orthorhombic C5H2Cl2N4 (P212121) by r2SCAN+rVV10 => occupation n_2p per C atom 2.3, band center ε_2p − E_VBM of occupied C states -5.55 eV, occupation n_1s per H atom 0.6, band center ε_1s − E_VBM of occupied H states -7.20 eV, occupation n_2p per N atom 3.7, band center ε_2p − E_VBM of occupied N states -4.19 eV
rhombohedral Sc3CF3 (R-3) by r2SCAN+rVV10 => (ρλ)_max (worst transport axis) 149 ×10⁻¹⁶ Ω m²